Calculated properties

Q: What does DFT-PBEsol give for the (0001) face of rhombohedral La$_{2}$Y$_{3}$ (R$\bar{3}$m, rhombohedral) (14.5 Å slab)?
A: The density of states N(E) averaged over approximately E$_{F}$ ± 0.2 eV is 1.792 states/eV per atom.

Q: What does rVV10 give for zinc on the sulfur site (ZnS) (3-fold site) in monoclinic AsS$_{2}$Sb$_{2}$ (C2/m, monoclinic) (8.33% Zn doping)?
A: The density of states N(E) averaged over approximately E$_{F}$ ± 0.4 eV is 0.154 states/eV per atom.